Computed values

We ran r²SCAN on cubic NbNi<sub>4</sub>Ru in F-43m, cubic and found that its Nb 4d orbital occupancy per atom is 4.3, its occupied Nb 4d band center relative to the Fermi level is -2.78 eV, its Ni 3d orbital occupancy per atom is 8.8, its occupied Ni 3d band center relative to the Fermi level is -2.27 eV, its Ru 4d orbital occupancy per atom is 7.4 and its occupied Ru 4d band center relative to the Fermi level is -2.35 eV.
When orthorhombic IrTiZn<sub>2</sub> in Pmmn, orthorhombic is calculated with r²SCAN, the Ti 3d orbital occupancy per atom is 3.1, the occupied Ti 3d band center relative to the Fermi level is -2.25 eV, the Ir 5d orbital occupancy per atom is 8.3, the occupied Ir 5d band center relative to the Fermi level is -3.10 eV, the Zn 3d orbital occupancy per atom is 9.9 and the occupied Zn 3d band center relative to the Fermi level is -7.59 eV.
We ran r2SCAN+rVV10 on triclinic C<sub>30</sub>H<sub>34</sub>O<sub>2</sub> in P-1, triclinic and found that its C 2p orbital occupancy per atom is 2.9, its VBM-referenced center of mass of the occupied C 2p partial DOS is -4.47 eV, its H 1s orbital occupancy per atom is 0.7, its VBM-referenced center of mass of the occupied H 1s partial DOS is -4.81 eV, its O 2p orbital occupancy per atom is 4.6 and its VBM-referenced center of mass of the occupied O 2p partial DOS is -3.16 eV.
When dhcp Au is calculated with r²SCAN, the Au 5d orbital occupancy per atom is 9.8 and the occupied Au 5d band center relative to the Fermi level is -4.26 eV.
When hexagonal As<sub>2</sub>Hf<sub>6</sub>Rh in P-62m, hexagonal is calculated with r²SCAN, the Hf 5d orbital occupancy per atom is 3.1, the occupied Hf 5d band center relative to the Fermi level is -2.15 eV, the Rh 4d orbital occupancy per atom is 8.2, the occupied Rh 4d band center relative to the Fermi level is -3.61 eV, the As 4s orbital occupancy per atom is 1.5 and the occupied As 4s band center relative to the Fermi level is -12.01 eV.
When triclinic K<sub>2</sub>O<sub>8</sub>S<sub>2</sub> in P-1, triclinic is calculated with r²SCAN, the K 3p orbital occupancy per atom is 6.0, the VBM-referenced center of mass of the occupied K 3p partial DOS is -10.69 eV, the S 3p orbital occupancy per atom is 1.3, the VBM-referenced center of mass of the occupied S 3p partial DOS is -5.81 eV, the O 2p orbital occupancy per atom is 4.7 and the VBM-referenced center of mass of the occupied O 2p partial DOS is -2.83 eV.
We ran r2SCAN+rVV10 on rhombohedral CmBr<sub>2</sub>F in R3m, rhombohedral and found that its Cm 6d orbital occupancy per atom is 1.2, its centroid of the occupied Cm 6d PDOS (VBM set to zero) is -2.71 eV, its Cm 5f orbital occupancy per atom is 7.1, its centroid of the occupied Cm 5f PDOS (VBM set to zero) is -1.70 eV, its Br 4p orbital occupancy per atom is 5.3 and its VBM-referenced center of mass of the occupied Br 4p partial DOS is -1.31 eV.
We ran r2SCAN+rVV10 on monoclinic C<sub>4</sub>H<sub>12</sub>Cl<sub>3</sub>CuN<sub>2</sub> in C2/c, monoclinic and found that its C 2p orbital occupancy per atom is 2.7, its VBM-referenced center of mass of the occupied C 2p partial DOS is -7.07 eV, its Cl 3p orbital occupancy per atom is 5.7 and its VBM-referenced center of mass of the occupied Cl 3p partial DOS is -3.43 eV.
We ran r²SCAN on orthorhombic Ca<sub>2</sub>H<sub>2</sub>SnSr in Cmcm, orthorhombic and found that its Sn 5s orbital occupancy per atom is 1.7, its VBM-referenced center of mass of the occupied Sn 5s partial DOS is -6.40 eV, its Sn 5p orbital occupancy per atom is 4.5, its VBM-referenced center of mass of the occupied Sn 5p partial DOS is -0.94 eV, its H 1s orbital occupancy per atom is 1.6 and its VBM-referenced center of mass of the occupied H 1s partial DOS is -4.03 eV.
We ran r2SCAN+rVV10 on monoclinic Te<sub>6</sub>Ti<sub>2</sub>V in C2/m, monoclinic and found that its Te 5p orbital occupancy per atom is 4.3 and its occupied Te 5p band center relative to the Fermi level is -2.67 eV.
When Y3Ni2Ge2 in Immm is calculated with r²SCAN, the Ge 4p orbital occupancy per atom is 3.3 and the occupied Ge 4p band center relative to the Fermi level is -2.43 eV.
When orthorhombic C<sub>6</sub>H<sub>2</sub>Br<sub>2</sub>N<sub>2</sub>O in P2<sub>1</sub>2<sub>1</sub>2<sub>1</sub>, orthorhombic is calculated with r2SCAN+rVV10, the C 2p orbital occupancy per atom is 2.5, the VBM-referenced center of mass of the occupied C 2p partial DOS is -5.13 eV, the H 1s orbital occupancy per atom is 0.6, the VBM-referenced center of mass of the occupied H 1s partial DOS is -5.67 eV, the O 2p orbital occupancy per atom is 3.7 and the VBM-referenced center of mass of the occupied O 2p partial DOS is -6.15 eV.